First-principles data

| formula | system | functional | remark | result |
|---|---|---|---|---|
| O vacancy plus added H and F near the interface between amorphous HfO2 and the amorphous InGa3Zn2O8 beneath it | in the amorphous InGa3Zn2O8, 0.7 Å away from interface 1 | HISS | one site in one model; the glass itself may hold the carrier; the passivant doesn't stay bonded at the defect; the same calculation in HSE06 missed its lab check | trap energy ET − EV for the +2/0 transition, with respect to the a-InGa3Zn2O8 valence band 3.75 eV |
| O vacancy with added N near the amorphous Al2O3/amorphous InGa3Zn2O8 interface | in the amorphous InGa3Zn2O8, 2.6 Å away from interface 1 | r²SCAN | one site in one model; one charge is only metastable; the glass itself may hold the carrier; includes a wider rearrangement of the stack; the same calculation in HSE06 missed its lab check | trap energy ET − EV for the +2/+1 transition, with respect to the a-InGa3Zn2O8 valence band -0.53 eV |